r2SCAN run on MoSi2 (I4/mmm), cleavage through a sheet of Si on Mo sites in the (001) plane, C11b structure, 2.44 Si per nm² or 1 per 4 primitive cells of the plane, neutral cell, cut between atomic planes 1.33 Å apart, with Si outermost on both sides finished: tensile stress across the cleavage plane when rigidly opened by 2.2 Å = 4.23 GPa
r2SCAN run on TiSi (Pnma, #62), cleavage along the (101) plane, FeB prototype, lattice setting b < c < a, cleavage between planes spaced 0.38 Å, both surfaces ending in Ti (remark: r2SCAN probably overstates the clean faces' magnetism) finished: tensile stress across the cleavage plane when rigidly opened by 0.15 Å = 16.7 GPa, tensile stress across the cleavage plane when rigidly opened by 0.3 Å = 26.1 GPa, tensile stress across the cleavage plane when rigidly opened by 0.45 Å = 30.5 GPa, tensile stress across the cleavage plane when rigidly opened by 0.6 Å = 31.8 GPa, tensile stress across the cleavage plane when rigidly opened by 0.8 Å = 30.4 GPa, tensile stress across the cleavage plane when rigidly opened by 1.05 Å = 26.7 GPa
r2SCAN run on RuAl (Pm-3m, #221), cleavage along the (311) plane, complementary Ru- and Al-terminated surfaces, initial interplanar distance 0.45 Å at the cleavage plane (remark: r2SCAN probably overstates the clean faces' magnetism) finished: tensile stress across the cleavage plane when rigidly opened by 1.4 Å = 23.0 GPa, tensile stress across the cleavage plane when rigidly opened by 1.9 Å = 13.6 GPa, tensile stress across the cleavage plane when rigidly opened by 2.6 Å = 5.89 GPa, tensile stress across the cleavage plane when rigidly opened by 3.6 Å = 1.68 GPa
r2SCAN+rVV10 run on P (Cmce), cleavage on the (010) plane, black-phosphorus-type structure, axes a < c < b, cut between atomic planes 3.22 Å apart finished: tensile stress across the cleavage plane when rigidly opened by 0.15 Å = 1.09 GPa, tensile stress across the cleavage plane when rigidly opened by 0.3 Å = 1.72 GPa, tensile stress across the cleavage plane when rigidly opened by 0.45 Å = 2.07 GPa, tensile stress across the cleavage plane when rigidly opened by 0.6 Å = 2.19 GPa, tensile stress across the cleavage plane when rigidly opened by 0.64 Å = 2.20 GPa, tensile stress across the cleavage plane when rigidly opened by 0.8 Å = 2.14 GPa